DFT results

- FeIr<sub>3</sub> (Cmcm): DFT-PBEsol net magnetization 0.00 μ_B/atom
- CoFePt<sub>2</sub> (Pmmm): rVV10 net magnetization 1.41 μ_B/atom
- FeK<sub>3</sub>O<sub>4</sub> (I4/mmm): DFT (r2SCAN) net magnetization 0.62 μ_B/atom
- CuNi<sub>4</sub>Pt<sub>3</sub> (I4/mmm), at 15 GPa: hybrid DFT (HSE06) (remark: doubtful) net magnetization 0.52 μ_B/atom